DFT results

Calculations on orthorhombic bismuth(III) chloride (Pnma) with r²SCAN+D4 yield an electron effective mass of 0.74 electron masses.
With r2SCAN, we obtain for orthorhombic stannic sulfide (Pmmn) an electron effective mass of 1.10 electron masses.